Calculated properties

Task: estimate the DFT-PBE result for Fe1 Mn2 Ni1 in #123 (+0.5% biaxial strain in the (100) plane) (remark: doubtful).
Answer: electronic density of states near the Fermi level (within about 0.2 eV) 1.481 states/eV per atom, mean carrier speed at the Fermi energy 2.518 10⁵ m/s, strain energy 0.564 meV per atom and ⟨σ<sub>∥</sub>⟩ (tension positive) 1.897 GPa

Task: estimate the DFT-PBEsol result for ordered Mg<sub>0.5</sub>Zn<sub>0.5</sub>Te in #115.
Answer: cell length a 4.401 Å, c-axis length 6.323 Å, ρ 4.677 g/cc, avg. NN distance r<sub>NN</sub> 2.680 Å, shortest Zn nearest-neighbour distance 2.650 Å and longest Zn bond length in the first coordination shell 2.650 Å